First-principles data

Q: What does HSE06 give for SnIn2MgAs4 (I-42m)?
A: The computed electronic band gap is 0.92 eV.

Task: estimate the r²SCAN result for Pd2KP2 (C2/m).
Answer: E_form -0.57 eV per atom

Q: What does r²SCAN give for Co5Al (C2/m)?
A: The mean atoms-in-molecules (AIM) charge on Co is -0.37 e and the mean atoms-in-molecules (AIM) charge on Al is 1.86 e.

Task: estimate the r²SCAN result for Mg3CaBa5 (P63/mcm).
Answer: m(Ca) 0.05 Bohr magnetons